[DFT (r2SCAN)] Ta2Cr4Al3C3 in C2/c: net spin moment = 0.00 μ_B/atom
[DFT (r2SCAN)] V₂Mn in Cmcm: net spin moment = 0.04 μ_B/atom
[r2SCAN+U] ZnMnCr₂F₈ in C2/m: net spin moment = 0.25 μ_B/atom
[r2SCAN+rVV10] VS₂ (vanadium disulfide) in C2/m: net spin moment = 0.33 μ_B/atom
[DFT (r2SCAN)] La₃FeGe₂ in Pnma: net spin moment = 0.18 μ_B/atom
[DFT (r2SCAN)] Mn₁₆GeC₄ in C2/m: net spin moment = 0.00 μ_B/atom
[r2SCAN+U] LaBi₃Mn₄O₁₂ in Pm: net spin moment = 0.80 μ_B/atom
[DFT (r2SCAN)] Y₈Sc in I4/mmm: net spin moment = 0.00 μ_B/atom